DFT results

Calculations on CaBr2 in R-3m, rhombohedral with HSE06 yield a theoretical bandgap energy of 5.71 eV.